Simulation summary

PET-OMat-S (machine-learned potential) run on LiAgPbMnCl6 (R3) finished: transverse speed of sound in a polycrystal = 1.553 km/s, elastic Debye temperature = 176.2 K
r²SCAN run on FeCo3Ni8 (P-31m) finished: transverse speed of sound in a polycrystal = 3.243 km/s, elastic Debye temperature = 490.7 K
MACE-MPA-0 (machine-learned potential) run on TiMo3W2PtAl (Pm) finished: transverse speed of sound in a polycrystal = 2.917 km/s, elastic Debye temperature = 388.6 K
MACE-MPA-0 (machine-learned potential) run on ordered LaCuAl1.5Ga1.5 (C2) finished: transverse speed of sound in a polycrystal = 2.898 km/s, elastic Debye temperature = 354.7 K
PET-OMat-S (machine-learned potential) run on Nb8TaAl3Mo4 (Pm-3m) finished: transverse speed of sound in a polycrystal = 2.397 km/s, elastic Debye temperature = 311.7 K
PET-OMat-S+D3(BJ) (machine-learned potential) run on ordered Cs0.5Rb1.5NiBi2 (Amm2) finished: transverse speed of sound in a polycrystal = 1.280 km/s, elastic Debye temperature = 129.6 K
PET-MAD-S 1.6 (machine-learned potential) run on ordered Ge2Sn1.5Si1.5C3 (Cm) finished: transverse speed of sound in a polycrystal = 3.781 km/s, elastic Debye temperature = 504.9 K
r²SCAN run on Cu3SnSb (P21/m) finished: transverse speed of sound in a polycrystal = 1.534 km/s, elastic Debye temperature = 201.3 K
PBEsol run on SrSn5Te6 (C2/m) finished: transverse speed of sound in a polycrystal = 2.017 km/s, elastic Debye temperature = 209.8 K
Stillinger-Weber (force field) run on ordered ZnS0.25Te0.25Se0.5 (Pm) finished: transverse speed of sound in a polycrystal = 2.594 km/s, elastic Debye temperature = 301.3 K
PET-MAD-S 1.6 (machine-learned potential) run on Nb3VRh4In2 (Amm2) finished: transverse speed of sound in a polycrystal = 2.074 km/s, elastic Debye temperature = 274.6 K
PET-MAD-S 1.6 (machine-learned potential) run on NbSnPb (Cc) finished: transverse speed of sound in a polycrystal = 2.144 km/s, elastic Debye temperature = 248.5 K
PET-OMat-S (machine-learned potential) run on ordered Ta0.25Nb0.75PtSi (Pm) finished: transverse speed of sound in a polycrystal = 2.689 km/s, elastic Debye temperature = 360.6 K
PET-OMat-S (machine-learned potential) run on ordered MnFe2Mg0.5Zn0.5N (I4/mmm) finished: transverse speed of sound in a polycrystal = 2.912 km/s, elastic Debye temperature = 428.2 K
EAM (force field) run on Fe2CuCo2Pt4 (C2/m) finished: transverse speed of sound in a polycrystal = 1.810 km/s, elastic Debye temperature = 261.9 K
EAM (force field) run on Mg2Pd5Ag4Au (Cm) finished: transverse speed of sound in a polycrystal = 1.675 km/s, elastic Debye temperature = 220.6 K
MACE-MPA-0 (machine-learned potential) run on MoW2FeS4 (P-1) finished: transverse speed of sound in a polycrystal = 2.315 km/s, elastic Debye temperature = 300.1 K
r²SCAN run on La6AgAu3 (Amm2) finished: transverse speed of sound in a polycrystal = 1.436 km/s, elastic Debye temperature = 155.4 K
PBEsol run on CoAlF6 (R-3) finished: transverse speed of sound in a polycrystal = 3.557 km/s, elastic Debye temperature = 509.0 K
PBEsol run on Bi2O2Se (C2/c) finished: transverse speed of sound in a polycrystal = 1.433 km/s, elastic Debye temperature = 179.1 K [experimental value: Bi2O2Se (I4/mmm): transverse speed of sound 1637 m/s]
PBEsol run on ordered Al0.75In0.25S (Pm) finished: transverse speed of sound in a polycrystal = 2.525 km/s, elastic Debye temperature = 300.7 K
PET-OMAD-S (machine-learned potential) run on Hf3Nb3Pd4Al6 (Amm2) finished: transverse speed of sound in a polycrystal = 2.378 km/s, elastic Debye temperature = 308.4 K
PET-OMat-S+D3(BJ) (machine-learned potential) run on Hg2ZnCd3S2Se4 (P1) finished: transverse speed of sound in a polycrystal = 1.624 km/s, elastic Debye temperature = 182.3 K
MACE-MPA-0 (machine-learned potential) run on Nb8Ni3Pt (C2/m) finished: transverse speed of sound in a polycrystal = 2.048 km/s, elastic Debye temperature = 273.4 K
PET-OMAD-S (machine-learned potential) run on SrCa3Ag8 (C2) finished: transverse speed of sound in a polycrystal = 1.725 km/s, elastic Debye temperature = 203.2 K
MACE-MPA-0+D3(BJ) (machine-learned potential) run on ordered Hf0.25Zr0.5Ti0.25SiO4 (P-4m2) finished: transverse speed of sound in a polycrystal = 4.420 km/s, elastic Debye temperature = 665.7 K
PET-OMat-S (machine-learned potential) run on Ca4Ag3AuPb8 (I-42m) finished: transverse speed of sound in a polycrystal = 1.186 km/s, elastic Debye temperature = 132.0 K
r²SCAN run on ZrTi2Co3Cu6 (Fmmm) finished: transverse speed of sound in a polycrystal = 2.669 km/s, elastic Debye temperature = 385.5 K
SevenNet-l3i5 (machine-learned potential) run on Sc8RuPtPd4Zn2 (C2/m) finished: transverse speed of sound in a polycrystal = 1.662 km/s, elastic Debye temperature = 213.5 K
HSE06 run on Mo2W3Al (Cm) finished: transverse speed of sound in a polycrystal = 3.138 km/s, elastic Debye temperature = 417.8 K
PET-OMat-S (machine-learned potential) run on Ti4FeCoIn2 (P-1) finished: transverse speed of sound in a polycrystal = 2.319 km/s, elastic Debye temperature = 301.9 K
r²SCAN run on SrCa4Bi2O2 (Pmm2) finished: transverse speed of sound in a polycrystal = 2.537 km/s, elastic Debye temperature = 285.6 K